Calculated properties

gaseous GeCl3(StBu), name: (tert-butanethiolato)trichlorogermane; binary-encounter-Bethe (BEB) theory on Hartree-Fock orbitals with an ωB97M-V threshold (remark: this method missed its lab check); total electron ionization (EI) cross-section maximum 25.0 Å²
gaseous Sn(SiH3)2, name: bis(silyl)tin; binary-encounter-Bethe (BEB) theory on Hartree-Fock orbitals with an ωB97M-V threshold (remark: this method missed its lab check); total electron ionization (EI) cross-section maximum 14.1 Å²
gaseous Co(CO)(NO)(CNMe), name: carbonyl(methyl isocyanide)(nitrosyl)cobalt; binary-encounter-Bethe (BEB) theory on G0W0 levels//ωB97X-D3(BJ) (remark: not checked against measurements; spin-contaminated); total electron ionization (EI) cross-section maximum 17.6 Å²; position of the maximum in the electron ionisation cross-section 92 eV
gaseous AlCl2(hmds), name: (bis(trimethylsilyl)amido)dichloroaluminium; binary-encounter-Bethe (BEB) theory on G0W0 levels//ωB97X-D3(BJ) (remark: this method missed its lab check); total electron ionization (EI) cross-section maximum 37.0 Å²
gaseous YI2(OH), name: hydroxodiiodoyttrium; binary-encounter-Bethe (BEB) theory on G0W0 levels//ωB97X-D3(BJ) (remark: not checked against measurements); total electron ionization (EI) cross-section maximum 17.9 Å²; position of the maximum in the electron ionisation cross-section 58 eV
gaseous GaMe2(iPr-amd), name: (N,N'-diisopropylacetamidinato)dimethylgallium; binary-encounter-Bethe (BEB) theory on Hartree-Fock orbitals with an ωB97M-V threshold (remark: this method missed its lab check); total electron ionization (EI) cross-section maximum 32.8 Å²
gaseous Ru(OH)2, name: dihydroxoruthenium; binary-encounter-Bethe (BEB) theory on G0W0 levels//ωB97X-D3(BJ) (remark: not checked against measurements); total electron ionization (EI) cross-section maximum 10.4 Å²; position of the maximum in the electron ionisation cross-section 84 eV
gaseous SbMe2Ph, name: dimethyl(phenyl)antimony; binary-encounter-Bethe (BEB) theory on Hartree-Fock orbitals with an ωB97M-V threshold (remark: this method missed its lab check); total electron ionization (EI) cross-section maximum 23.2 Å²
gaseous SeH(NEt2), name: (diethylamido)hydridoselenium; binary-encounter-Bethe (BEB) theory on Hartree-Fock orbitals with an ωB97M-V threshold (remark: this method missed its lab check); total electron ionization (EI) cross-section maximum 17.4 Å²
gaseous SnMe3Cl, name: chlorotrimethyltin; binary-encounter-Bethe (BEB) theory on G0W0 levels//ωB97X-D3(BJ) (remark: this method missed its lab check); total electron ionization (EI) cross-section maximum 17.3 Å²
gaseous PF2Cl, name: chlorodifluorophosphine; binary-encounter-Bethe (BEB) theory on Hartree-Fock orbitals with an ωB97M-V threshold (remark: this method missed its lab check); total electron ionization (EI) cross-section maximum 7.23 Å²
gaseous CdI, name: cadmium monoiodide; binary-encounter-Bethe (BEB) theory on Hartree-Fock orbitals with an ωB97M-V threshold (remark: this method missed its lab check); total electron ionization (EI) cross-section maximum 10.0 Å²
gaseous SiH(SiH3)2, name: hydridobis(silyl)silicon; binary-encounter-Bethe (BEB) theory on Hartree-Fock orbitals with an ωB97M-V threshold (remark: this method missed its lab check); total electron ionization (EI) cross-section maximum 12.9 Å²
gaseous Ba(OH), name: hydroxobarium; binary-encounter-Bethe (BEB) theory on Hartree-Fock orbitals with an ωB97M-V threshold (remark: this method missed its lab check; too low, as an outer core shell is left out); total electron ionization (EI) cross-section maximum 8.62 Å²
gaseous HfCl2(OH), name: dichloro(hydroxo)hafnium; binary-encounter-Bethe (BEB) theory on G0W0 levels//ωB97X-D3(BJ) (remark: not checked against measurements); total electron ionization (EI) cross-section maximum 13.5 Å²; position of the maximum in the electron ionisation cross-section 70 eV
gaseous Te(NEtMe)2, name: bis(ethylmethylamido)tellurium; binary-encounter-Bethe (BEB) theory on Hartree-Fock orbitals with an ωB97M-V threshold (remark: this method missed its lab check); total electron ionization (EI) cross-section maximum 25.4 Å²
gaseous SiF3(NiPr2), name: (diisopropylamino)trifluorosilane; binary-encounter-Bethe (BEB) theory on G0W0 levels//ωB97X-D3(BJ) (remark: this method missed its lab check); total electron ionization (EI) cross-section maximum 24.2 Å²
gaseous BH(PH3), name: hydrido(phosphine)boron; binary-encounter-Bethe (BEB) theory on Hartree-Fock orbitals with an ωB97M-V threshold (remark: this method missed its lab check); total electron ionization (EI) cross-section maximum 7.51 Å²
gaseous ZnMe(O2CH), name: (formato)(methyl)zinc; binary-encounter-Bethe (BEB) theory on G0W0 levels//ωB97X-D3(BJ) (remark: this method missed its lab check); total electron ionization (EI) cross-section maximum 10.9 Å²
gaseous SiEt2, name: diethylsilicon; binary-encounter-Bethe (BEB) theory on Hartree-Fock orbitals with an ωB97M-V threshold (remark: this method missed its lab check); total electron ionization (EI) cross-section maximum 15.0 Å²
gaseous TeOBr, name: bromooxotellurium; binary-encounter-Bethe (BEB) theory on Hartree-Fock orbitals with an ωB97M-V threshold (remark: this method missed its lab check); total electron ionization (EI) cross-section maximum 9.40 Å²
gaseous SnCl3Br, name: bromotrichlorotin; binary-encounter-Bethe (BEB) theory on Hartree-Fock orbitals with an ωB97M-V threshold (remark: this method missed its lab check); total electron ionization (EI) cross-section maximum 15.7 Å²
gaseous SiMe(OEt)3, name: triethoxy(methyl)silane; binary-encounter-Bethe (BEB) theory on G0W0 levels//ωB97X-D3(BJ) (remark: this method missed its lab check); total electron ionization (EI) cross-section maximum 28.8 Å²
gaseous Te(iPr), name: isopropyltellurium; binary-encounter-Bethe (BEB) theory on Hartree-Fock orbitals with an ωB97M-V threshold (remark: this method missed its lab check; a structure keeps a stray imaginary mode); total electron ionization (EI) cross-section maximum 13.4 Å²